Relaxed structures from a DFT study of interstitial O near the interface of amorphous HfO2 on amorphous Al2O3

They can include metastable forms and reference structures, such as a clean host or a free molecule. Learned potentials proposed many of the starting structures, and made any amorphous part.

A periodic cell (Al52Hf40O158), relaxed in r2SCAN:
250
Lattice="11 0 0 0 11 0 0 0 23.3476" pbc="T T T"
Al 7.797 5.751 0.007
Al 3.316 7.176 0.067
O 0.77 4.528 0.159
Hf 0.062 6.574 0.246
Hf 1.192 9.526 0.374
O 2.427 0.186 0.538
Hf 4.714 2.293 0.463
O 9.684 3.107 0.533
O 3.766 5.469 0.558
O 7.113 7.269 0.632
Hf 8.186 1.855 0.812
Hf 4.53 10 1.012
O 10.058 8.242 1.137
Hf 8.081 8.96 1.099
O 1.7 7.62 1.262
O 4.429 7.829 1.368
O 8.598 10.983 1.419
O 7.513 4.996 1.608
O 0.996 1.961 1.677
Hf 5.411 5.823 1.845
O 6.322 9.819 1.838
O 5.093 3.752 1.949
O 4.437 1.118 2.015
O 10.256 5.696 2.036
Hf 0.103 3.789 2.158
O 0.852 9.904 2.356
O 7.08 1.769 2.59
Hf 2.354 0.728 2.748
O 3.418 9.922 2.677
O 1.686 4.411 3.058
Hf 10.754 8.254 3.106
Hf 2.977 7.983 3.169
O 8.493 9.055 3.157
Hf 8.479 5.292 3.375
O 4.002 6.28 3.388
Hf 7.379 10.901 3.392
O 9.572 3.501 3.519
O 6.637 6.513 3.467
Hf 5.308 2.615 3.67
O 1.271 7.127 3.839
O 3.468 1.844 4.099
O 9.516 6.99 4.169
O 7.094 3.961 4.297
O 9.02 0.522 4.409
O 1.292 0.823 4.43
O 4.52 4.227 4.569
Hf 2.624 5.117 4.628
Hf 7.577 7.985 4.74
O 6.434 9.752 4.778
Hf 8.436 2.466 4.997
O 3.327 8.46 5.043
O 10.86 9.095 4.952
O 6.505 1.517 5.072
Hf 10.796 0.054 5.438
Hf 5.815 5.598 5.417
O 7.886 6.003 5.547
O 1.909 3.516 5.61
O 5.881 7.576 5.894
O 4.228 0.198 6.012
Hf 2.662 1.56 6.068
O 10.336 2.001 6.079
O 10.27 5.107 6.101
Hf 10.768 7.176 6.06
O 1.527 6.048 6.215
Hf 4.714 9.255 6.165
O 8.632 8.608 6.265
O 4.002 5.709 6.606
O 4.336 2.718 6.695
O 8.268 3.202 6.816
O 1.451 10.96 6.794
Hf 5.686 1.243 7.208
Hf 0.816 4.169 7.185
O 6.425 4.93 7.223
Hf 8.542 5.148 7.312
O 7.801 0.858 7.36
O 1.091 8.197 7.38
O 9.964 10.617 7.398
Hf 7.975 9.879 7.58
O 5.956 10.175 7.722
O 1.663 2.399 7.83
O 9.782 6.93 7.805
Hf 2.697 6.959 7.82
Hf 9.53 1.79 7.979
Hf 4.748 4.197 8.018
O 3.836 8.682 8.01
Hf 0.703 9.953 8.354
O 3.866 0.812 8.506
O 10.098 3.823 8.46
O 2.079 5.086 8.49
O 6.016 2.623 8.717
O 0.06 0.85 9.341
O 8.221 5.646 9.288
O 4.553 5.799 9.418
O 8.441 9.298 9.388
O 3.754 3.26 9.554
Hf 4.34 10.241 9.635
Hf 2.235 1.705 9.673
O 8.832 1.987 9.847
Hf 9.394 7.302 9.804
O 2.103 10.398 9.769
O 0.084 8.57 9.902
O 2.509 7.116 9.985
O 5.798 8.695 10.081
O 5.96 0.246 10.421
Hf 8.955 3.995 10.37
Hf 2.899 4.91 10.475
O 1.468 3.565 10.551
Hf 5.589 2.445 10.797
Hf 4.524 7.371 10.767
O 10.206 5.808 10.927
O 7.171 3.749 11.022
Hf 7.283 9.766 11.064
Hf 10.155 0.974 11.221
O 3.662 1.248 11.172
O 3.567 9.093 11.315
Hf 1.44 9.004 11.367
O 8.327 7.868 11.459
O 1.156 1.416 11.703
O 8.289 0.331 11.821
O 10.116 2.997 11.813
O 4.494 3.961 11.78
O 5.912 6.624 12.147
O 10.896 10.146 12.061
Al 0.864 3.224 12.156
O 3.373 6.122 12.213
Al 10.602 6.11 12.599
Al 2.714 1.188 12.696
O 6.361 1.968 12.719
O 0.892 7.428 12.728
Al 5.08 5.218 12.837
Al 7.391 7.321 12.884
O 0.727 4.821 13.045
O 6.85 9.133 12.981
Al 8.018 1.376 13.3
O 8.886 6.016 13.336
O 2.036 10.424 13.252
O 2.174 2.875 13.39
O 9.863 0.934 13.573
Al 2.373 6.756 13.563
O 4.14 0.634 13.718
Al 0.265 10.741 13.831
O 6.449 4.518 13.913
O 3.367 8.153 14.1
Al 5.559 1.506 14.187
O 8.601 2.884 14.203
Al 8.171 4.568 14.167
Al 3.494 10.002 14.293
O 4.466 5.712 14.512
O 7.001 0.476 14.589
Al 6.783 9.711 14.647
Al 1.529 4.085 14.655
O 6.735 7.288 14.72
Al 10.199 2.17 14.898
O 0.81 1.192 14.973
Al 4.82 7.499 15.002
O 1.958 5.853 15.065
O 10.704 9.675 15.156
O 10.813 3.861 15.317
Al 5.404 4.464 15.341
O 5.118 9.441 15.25
O 5.213 2.678 15.542
O 8.134 9.191 15.677
O 3.05 10.797 15.835
O 8.357 5.205 15.859
Al 8.127 7.358 15.934
O 2.384 3.212 16.003
Al 2.175 1.349 16.051
O 9.925 7.095 16.123
O 9.546 1.256 16.269
Al 10.23 5.21 16.434
Al 9.25 10.446 16.355
Al 0.01 8.49 16.45
O 4.239 7.245 16.662
Al 2.289 6.281 16.811
O 5.842 4.893 17
O 1.582 7.95 17.127
Al 4.279 10.278 17.061
Al 5.511 2.296 17.307
Al 7.628 4.698 17.438
O 0.703 5.549 17.355
O 7.228 2.86 17.461
O 7.312 7.128 17.511
O 8.004 0.009 17.65
O 5.348 0.612 17.563
Al 8.52 1.68 17.602
O 10.324 9.723 17.601
O 2.52 1.549 17.759
Al 2.526 3.383 17.796
Al 5.551 7.55 17.809
O 9.557 4.413 17.948
O 3.168 5.155 17.915
O 5.46 9.256 17.985
O 2.912 10.068 18.247
O 4.395 3.141 18.475
Al 4.86 4.952 18.539
Al 6.733 10.323 18.641
Al 2.061 8.652 18.698
O 1.135 3.542 18.932
Al 0.155 5.062 19.034
O 9.177 2.067 19.162
O 7.619 5.159 19.163
O 5.266 6.571 19.207
Al 10.653 10.388 19.223
Al 2.653 0.516 19.285
Al 7.976 7.03 19.305
O 0.82 0.651 19.533
O 9.698 6.935 19.507
O 7.565 8.913 19.471
Al 8.818 3.855 19.633
O 0.634 9.003 19.67
O 1.095 6.273 19.986
O 3.023 7.939 19.966
O 6.679 0.446 20.114
Al 0.945 2.319 20.202
O 2.701 2.006 20.316
O 5.321 4.446 20.322
O 9.43 10.773 20.401
Al 8.258 1.274 20.535
Al 3.935 3.212 20.454
Al 10.975 7.58 20.474
O 10.275 4.245 20.562
O 3.752 10.667 20.568
O 7.803 3.036 20.844
Al 2.67 6.338 20.816
Al 5.72 6.119 21.018
O 7.239 7.045 21.015
O 2.948 4.556 21.146
Al 7.226 8.791 21.196
Al 3.952 8.906 21.171
Al 5.269 0.321 21.284
O 5.047 2.252 21.454
O 5.632 9.4 21.555
Al 6.376 3.504 21.662
O 4.311 6.987 21.74
O 0.473 2.431 21.924
O 0.073 8.111 22.173
Al 9.542 10.645 22.156
O 8.504 1.051 22.303
Al 10.389 3.889 22.378
O 6.415 5.122 22.424
O 8.374 9.333 22.435
O 1.946 6.386 22.472
O 9.455 5.558 22.731
O 3.11 8.97 22.823
Al 2.52 4.583 22.936
O 0.093 10.971 22.884
O 5.194 0.398 23.06
O 2.845 2.818 23.246
Al 1.357 1.571 23.287
O 6.635 2.74 23.299

A periodic cell (Al104Hf80O317, charge +2, net moment 2 μB), relaxed in HSE06:
501
Lattice="11 11 0 -11 11 0 0 0 23.3476" pbc="T T T"
Al 3.305 7.153 0.033
Al 3.311 18.166 0.038
O 0.751 4.515 0.14
Hf 0.048 6.551 0.208
O 0.756 15.514 0.158
Hf 0.05 17.553 0.267
Hf 1.191 20.511 0.318
Hf 1.166 9.492 0.369
Hf -6.307 13.269 0.44
Hf 4.697 13.3 0.426
O -1.329 3.092 0.513
O 3.754 5.444 0.534
O -8.589 11.181 0.516
O 2.397 11.16 0.542
O -1.324 14.066 0.523
O 3.77 16.457 0.531
O -3.895 7.231 0.645
O 7.128 7.265 0.609
Hf -2.83 12.823 0.804
Hf 8.166 12.852 0.778
Hf 8.058 8.954 1.047
Hf -6.488 9.991 0.995
Hf 4.516 9.99 0.96
O -0.932 8.234 1.123
Hf -2.931 8.922 1.076
O -0.972 19.217 1.146
O 1.704 7.579 1.217
O 1.716 18.626 1.212
O -6.587 7.825 1.347
O 4.409 7.809 1.344
O 8.585 10.996 1.436
O -2.429 10.953 1.454
O -3.506 4.963 1.593
O -3.531 15.989 1.599
O 0.978 1.951 1.658
O 0.993 12.932 1.69
Hf -5.622 5.827 1.84
Hf 5.369 5.783 1.838
O -4.688 9.794 1.808
O 6.32 9.826 1.767
O 5.074 14.751 1.947
O -0.761 5.695 2.031
O -6.588 12.095 1.997
O 4.414 12.128 1.981
O -5.936 14.719 1.957
O -0.816 16.619 2.014
Hf 0.072 3.776 2.127
Hf 0.069 14.758 2.138
O 0.83 20.936 2.311
O 0.886 9.798 2.38
O 3.442 9.913 2.642
O -3.912 12.743 2.627
O 7.053 12.765 2.581
O -7.616 9.909 2.658
Hf -8.677 11.717 2.724
Hf 2.375 11.702 2.731
O 1.657 4.359 3.048
O 1.654 15.439 3.008
Hf 2.933 7.976 3.088
Hf -0.282 8.173 3.106
O -2.54 8.975 3.145
O 8.462 9.077 3.135
Hf 2.886 18.985 3.113
Hf -0.368 19.441 3.119
Hf -2.56 5.254 3.345
Hf 7.384 10.903 3.34
Hf -2.538 16.284 3.342
O 3.904 17.267 3.307
O 3.944 6.262 3.353
Hf -3.616 10.85 3.355
O -1.44 3.492 3.529
O -4.391 6.436 3.509
O -1.46 14.478 3.514
O -4.402 17.468 3.47
Hf 5.324 13.61 3.638
Hf -5.7 13.6 3.679
O 1.261 7.066 3.797
O 1.12 18.285 3.788
O -7.531 12.802 4.101
O 3.509 12.81 4.102
O -1.544 18.021 4.137
O -1.529 6.924 4.201
O -3.892 3.943 4.341
O -3.928 14.946 4.308
O -2.003 11.478 4.421
O 8.979 11.561 4.447
O -9.748 11.833 4.424
O 1.311 11.785 4.426
Hf 2.684 16.056 4.533
Hf 2.585 5.121 4.572
O 6.317 9.737 4.636
O -6.502 15.223 4.574
O 4.566 15.229 4.569
Hf -3.471 7.916 4.742
Hf 7.52 7.972 4.701
O -4.608 9.695 4.731
O -0.163 9.041 4.948
O -7.7 8.426 5.003
O 3.284 8.484 4.97
Hf -2.598 13.437 4.965
O -0.248 20.166 5.01
O -4.512 12.5 5.121
O 6.49 12.547 5.133
Hf 8.433 13.489 5.051
Hf -0.206 11.012 5.408
Hf -5.191 16.565 5.441
Hf 10.761 11.116 5.493
O 1.925 14.455 5.491
O 1.905 3.509 5.603
Hf -5.178 5.52 5.59
O -3.141 17.011 5.564
O -3.149 5.985 5.676
O 5.828 7.556 5.847
O -5.182 7.519 5.889
Hf -6.29 9.256 6.048
Hf 4.708 9.255 6.014
Hf -8.361 12.567 6.033
Hf 2.643 12.564 6.038
O 1.568 17.045 6.032
Hf -0.211 18.189 5.975
Hf -0.313 7.156 6.098
O -6.808 11.201 6.087
O 4.196 11.223 6.084
O -0.686 12.956 6.062
O -0.75 16.134 6.055
O -0.704 2.034 6.176
O -0.762 5.103 6.196
O 1.497 6.033 6.2
O -2.399 8.591 6.243
O 8.472 8.728 6.211
O 4.013 5.692 6.663
O -6.662 13.695 6.749
O 3.976 16.589 6.713
O -9.579 10.986 6.804
O 1.434 10.959 6.801
O 4.327 13.765 6.835
O -2.717 14.177 6.804
O -2.769 3.208 6.898
Hf 0.81 15.17 6.98
Hf 0.822 4.139 7.175
Hf 5.669 12.259 7.165
Hf -5.351 12.212 7.273
O -4.56 15.929 7.284
Hf -2.453 16.134 7.3
O 1.059 19.193 7.313
O -4.585 4.966 7.449
Hf -2.47 5.139 7.436
O 1.037 8.164 7.394
O -1.063 10.603 7.372
O 9.93 10.639 7.452
O -3.249 11.836 7.523
O 7.755 11.874 7.491
Hf -3.042 9.838 7.582
Hf 7.949 9.893 7.628
O -5.061 10.103 7.683
O 5.907 10.159 7.684
O -1.325 18.007 7.724
Hf 2.708 17.959 7.716
O 1.678 2.368 7.839
Hf 2.663 6.924 7.774
O 1.656 13.413 7.779
O -1.3 6.947 7.864
O -7.205 8.693 7.893
O 3.813 8.651 7.891
Hf -1.494 12.752 7.954
Hf -1.531 1.829 8.086
Hf -6.25 15.179 8.065
Hf 0.676 9.938 8.343
O -0.749 14.754 8.278
Hf 4.783 15.149 8.307
Hf 0.681 20.919 8.342
O 1.557 16.373 8.429
O -0.831 3.826 8.512
O 2.08 5.065 8.489
O -7.016 11.81 8.669
O 3.911 11.853 8.674
O 5.947 13.513 8.82
O -5.002 13.62 8.841
O 0.04 11.809 9.339
O 4.174 16.935 9.312
O 0.008 0.865 9.399
O -2.571 9.259 9.38
O 8.448 9.252 9.408
Hf 4.335 10.025 9.409
O -2.436 16.451 9.357
O -2.707 5.57 9.46
O 4.611 5.692 9.516
Hf -6.691 10.007 9.502
Hf 2.213 12.696 9.604
O -7.323 14.214 9.563
O 3.291 14.503 9.593
O -8.881 10.375 9.719
O 2.138 10.373 9.711
Hf -8.832 12.65 9.683
Hf -1.545 18.346 9.773
O 2.58 7.071 9.946
Hf -1.564 7.336 9.867
O 0.115 8.589 9.936
O -2.009 13.231 9.872
O 0.041 19.633 9.899
O 5.846 8.543 10.003
O 8.765 13.176 9.97
O 2.322 18.311 9.951
O -5.212 8.541 10.064
Hf -1.149 15.062 10.22
Hf 2.348 16.221 10.286
O 5.909 11.016 10.419
O -5.149 11.095 10.446
Hf -1.711 4.091 10.512
Hf 2.869 4.896 10.469
O 0.954 14.743 10.501
O 1.429 3.544 10.572
Hf -5.742 13.144 10.735
Hf 4.567 7.302 10.797
Hf 5.503 13.029 10.764
O -4.133 15.349 10.84
Hf -6.472 7.215 10.894
O 5.498 15.03 10.923
O -0.609 5.899 10.982
O -0.496 16.99 10.962
Hf 7.296 9.649 11.081
Hf -3.765 9.701 11.052
O 3.623 9.073 11.215
Hf -0.83 11.955 11.248
O -7.446 12.256 11.242
O 3.651 12.493 11.234
Hf -0.818 0.911 11.306
O -7.39 9.006 11.282
Hf 1.503 9.029 11.376
O -2.689 18.759 11.421
Hf 1.495 19.903 11.387
O -2.611 7.912 11.491
O -3.173 15.2 11.534
O 1.23 12.47 11.619
O 1.17 1.377 11.748
O -2.713 11.325 11.709
O 8.264 11.292 11.795
O -6.437 14.909 11.767
O -0.773 2.907 11.927
O -0.867 13.902 11.975
O 3.227 16.97 12.024
O -2.921 4.45 12.059
O -4.899 6.554 12.076
O -0.037 10.178 12.064
O -0.072 21.099 12.087
Al 0.934 3.205 12.216
Al -4.638 4.797 12.166
O 3.394 6.066 12.22
O 5.938 6.578 12.184
Al 0.881 14.2 12.22
O -4.619 13.018 12.564
O 6.41 13.054 12.641
Al -0.311 6.211 12.692
Al 2.715 12.216 12.732
Al -0.277 17.188 12.708
O 1.003 7.484 12.752
Al -8.334 12.157 12.792
O 1.049 18.418 12.802
Al 5.05 5.189 12.862
Al -3.565 18.263 12.924
Al -3.518 7.374 12.951
O -4.149 9.142 12.978
O 6.916 9.071 12.998
O 0.782 4.848 13.058
O 0.699 15.775 13.088
O 2.088 10.444 13.219
Al -2.973 12.359 13.226
O -8.928 10.401 13.273
Al 8.065 12.362 13.303
O 2.219 2.88 13.422
O 2.225 13.897 13.379
O -2.043 17.033 13.366
O -1.945 6.291 13.531
Al 2.444 6.749 13.591
O 4.201 11.633 13.647
O -1.174 11.86 13.573
O 9.858 11.859 13.587
Al 2.707 17.593 13.64
O -6.826 11.652 13.697
Al 0.281 10.722 13.848
O -4.486 4.575 13.929
O -4.51 15.531 13.901
Al 0.294 21.687 13.853
Al -2.699 4.567 13.99
O -7.499 8.18 14.009
O 3.445 8.157 14.058
Al -5.414 12.568 14.099
Al 5.583 12.556 14.143
O -2.374 2.839 14.234
O -2.419 13.859 14.174
Al -2.778 15.566 14.192
Al -7.448 10.004 14.297
Al 3.551 10.013 14.276
O 4.484 5.705 14.52
O -4.009 11.503 14.478
O 6.987 11.488 14.506
O 4.328 16.845 14.491
Al -4.2 9.736 14.647
Al 6.807 9.724 14.639
Al 1.543 4.096 14.686
O -4.256 7.321 14.715
O 6.762 7.26 14.74
Al 1.492 15.09 14.688
O 0.837 1.18 14.936
Al -0.787 2.147 14.896
O 0.817 12.208 14.899
Al -0.834 13.15 14.872
Al -6.129 7.518 15.006
Al 4.867 7.506 15.012
O 1.991 5.862 15.077
O 1.905 16.838 15.087
O 5.148 9.454 15.223
O -0.236 9.661 15.171
Al 5.303 15.58 15.176
O -0.281 20.655 15.182
O -0.172 3.848 15.293
O -5.847 9.492 15.281
O -0.227 14.837 15.327
Al -5.543 15.482 15.344
O 5.171 13.757 15.412
O -5.75 13.7 15.491
O -2.823 9.201 15.626
O 8.146 9.201 15.666
O -2.598 5.207 15.797
O -7.928 10.81 15.82
O 3.063 10.824 15.788
Al -2.827 7.324 15.885
O -2.636 16.182 15.876
O 2.393 3.203 16.01
Al 2.152 12.351 16.04
O 2.35 14.197 16
Al -2.867 18.375 15.961
Al -8.818 12.345 16.053
O -1.085 18.085 16.14
O -1.048 7.103 16.186
O -1.439 12.243 16.262
O 9.577 12.229 16.271
Al -0.777 5.203 16.423
Al -1.728 10.434 16.353
Al 9.279 10.432 16.36
Al 0.029 8.484 16.478
Al -0.784 16.195 16.455
Al 0.01 19.466 16.469
O -6.741 7.317 16.665
O 4.29 7.265 16.661
Al 2.277 6.268 16.828
Al 2.254 17.27 16.814
O 5.803 15.885 16.892
Al -6.696 10.28 17.047
Al 4.288 10.332 17.043
O -5.134 15.885 17.004
O 1.602 7.938 17.138
O 1.575 18.935 17.139
Al 5.491 13.377 17.181
Al -3.407 4.693 17.329
O 0.714 5.516 17.334
Al -5.484 13.303 17.271
O 5.323 11.694 17.426
O -3.764 13.846 17.441
O 7.222 13.867 17.356
O 0.679 16.537 17.37
O -3.679 7.138 17.464
O -5.648 11.629 17.535
Al -3.359 15.667 17.452
O -3.68 18.148 17.529
O -0.651 9.739 17.603
O -2.989 10.998 17.627
O 7.997 11 17.619
Al -2.477 12.667 17.593
Al 8.49 12.677 17.552
O -0.676 20.702 17.614
O 2.476 12.543 17.744
Al 2.536 3.381 17.798
Al -5.425 7.581 17.794
Al 5.567 7.591 17.828
O -8.485 12.547 17.756
Al 2.518 14.38 17.79
O -1.417 4.398 17.93
O 3.181 5.161 17.915
O 3.152 16.164 17.895
O -5.529 9.281 18.012
O 5.472 9.31 17.976
O -1.45 15.393 17.962
O -8.084 10.065 18.226
O 2.917 10.078 18.217
O 4.382 14.159 18.414
Al 4.872 4.96 18.526
O -6.598 14.146 18.451
Al 4.861 15.969 18.463
Al -4.24 10.317 18.641
Al 2.075 8.661 18.692
Al 6.783 10.3 18.652
Al 2.069 19.652 18.693
O 1.152 3.54 18.937
O 1.138 14.541 18.94
Al 0.145 5.042 19.011
Al 0.152 16.052 19.049
O -1.877 2.067 19.116
O -3.4 5.14 19.066
O -5.725 6.57 19.169
O 5.278 6.577 19.205
Al -0.336 10.387 19.228
O -1.844 13.054 19.161
O -3.377 16.144 19.17
Al -0.334 21.386 19.22
Al -3.022 7.004 19.253
Al -8.336 11.507 19.268
Al 2.649 11.517 19.265
Al -3.021 18.006 19.317
O -3.409 8.901 19.449
O -1.305 6.908 19.495
O 7.567 8.896 19.481
O -10.169 11.645 19.532
O -1.303 17.923 19.534
Al -2.199 3.855 19.571
O 0.827 11.645 19.553
Al -2.18 14.837 19.641
O 0.64 8.993 19.661
O 0.64 19.998 19.678
O 1.094 6.258 19.958
O 3.026 7.933 19.954
O 1.093 17.265 19.988
O 3.019 18.929 19.959
O -4.313 11.438 20.108
O 6.669 11.438 20.093
Al 0.97 2.311 20.191
Al 0.965 13.316 20.206
O -8.279 12.994 20.302
O 2.72 13.009 20.284
O -5.67 15.438 20.306
O 5.323 15.444 20.272
Al -0.024 7.561 20.443
O -1.566 10.769 20.399
O 9.424 10.791 20.371
Al -7.052 14.206 20.432
Al 3.944 14.226 20.406
O -0.747 4.228 20.535
O -7.24 10.654 20.549
O 3.746 10.655 20.545
Al -2.743 12.262 20.539
Al 8.242 12.288 20.503
Al -0.016 18.573 20.479
O -0.721 15.225 20.566
Al 2.667 6.322 20.788
O 7.806 14.047 20.824
Al 2.671 17.327 20.805
O -3.176 14.024 20.875
Al -5.288 6.11 20.972
Al 5.714 6.106 21.01
O -3.764 7.021 20.969
O -3.77 18.035 21.02
O 2.958 4.545 21.125
Al -7.038 8.895 21.144
O 2.956 15.548 21.135
Al -3.769 8.763 21.161
Al 7.207 8.777 21.194
Al 3.943 8.9 21.159
Al -5.727 11.3 21.265
Al 5.252 11.325 21.253
O 5.041 13.262 21.425
O -5.358 9.385 21.527
O -5.949 13.25 21.451
O 5.62 9.397 21.562
Al 6.37 14.506 21.623
O -6.693 6.977 21.716
O 4.302 6.976 21.726
Al -4.62 14.491 21.662
O 0.47 2.425 21.905
O 0.474 13.411 21.925
Al -1.468 10.615 22.144
Al 9.536 10.658 22.116
O 0.062 8.082 22.15
O 0.079 19.096 22.188
Al -0.63 3.872 22.341
O -2.52 12.007 22.313
O 8.486 12.049 22.281
O -4.597 5.116 22.389
O 1.935 6.36 22.441
O -2.634 9.3 22.422
O 8.37 9.345 22.41
Al -0.617 14.872 22.374
O -4.593 16.107 22.418
O 1.936 17.362 22.462
O -1.564 5.533 22.723
O -1.551 16.538 22.733
O -7.886 8.969 22.796
O 3.092 8.959 22.806
Al 2.505 4.568 22.903
O 0.063 10.941 22.905
O -10.921 10.959 22.858
Al 2.509 15.575 22.915
O -5.825 11.381 23.04
O 5.152 11.411 23.025
O -8.171 13.809 23.23
O 2.823 13.809 23.241
Al 1.346 1.569 23.268
Al -3.225 5.718 23.336
Al 1.343 12.558 23.294
O -4.379 13.721 23.312
O 6.62 13.742 23.274
Al -3.213 16.735 23.344
